{"formula": "the gas-phase reaction Ru(C2H5)Cp(CO) + C6H5OH → RuH(OC6H5)(C2H5)Cp(CO)", "case": "second reactant: a molecular model of a phenolic hydroxyl; surface modeled: an oxidised carbon mask, or a resist", "xc": "ωB97X-D3(BJ)", "molar activation entropy from infinitely separated reactants along the singlet reaction path at 1 bar and 298 K [J/(mol K)]": -186.2, "vibrational zero-point component of Δ‡H on the singlet PES referenced to the separated reactants [kJ mol⁻¹]": -4.1}